rev-vdW-DF2 gives HfNbSe2Te2 (C2/m) (+1% biaxial strain in the (100) plane) an average volume per atom of 26.0 Å³/atom.
r2SCAN+SOC predicts that orthorhombic Ir2Nb3Zr3 (Pmm2) (remark: doubtful: it includes the strain energy of another functional's geometry) has a ΔEf of -0.48 eV per atom.
HISS+SOC predicts that trigonal Li2HfF6 (lithium hexafluorohafnate) (P-31m) (at 9 GPa) has a calculated minimum direct energy gap of 11.30 eV.
PBEsol predicts that trigonal Sc4SrBaO8 (P-31m) has a calculated band gap Eg of 4.14 eV.
B3LYP predicts that MgCdHg2Te4 (Pmm2) has a calculated band gap Eg of 1.27 eV.
LDA gives trigonal Mn6CN2 (P-31m) (at 5 GPa) (remark: doubtful: it relaxed to a cell whose proportions differ from the given one's by over 8%) a net spin moment of 0.00 μ_B/atom.
rVV10 predicts that C3I3N3 (R-3c) (at 3 GPa) has a reciprocal of the direction-averaged inverse hole effective mass of 1.557 m0.
PET-OMat-S (machine-learned potential) gives Nb4Co3Ni3Cu2 (Pm) a lowest zone-center optical phonon frequency (negative if imaginary) of 47.33 1/cm.